We ran r²SCAN+rVV10 on Tl3In2GaI6 (C2/m, No. 12) and found that its mean Bader basin volume (Tl) is 33.6 Å³, its mean Bader basin volume (In) is 31.7 Å³, its mean Bader basin volume (Ga) is 25.7 Å³ and its mean Bader basin volume (I) is 49.0 Å³. When Pd3Pb2S2 (R-3m, No. 166) is calculated with DFT (r2SCAN), the unscreened plasma energy of free electrons is 1.77 eV, the least unscreened plasma energy over polarisations is 1.61 eV, the lowest plasmon is 14.76 eV, the sunlight absorbed by an opaque piece is 49 %, the daylight through a 10 nm film is 29 % and the width of hyperbolic range is 0.00 eV.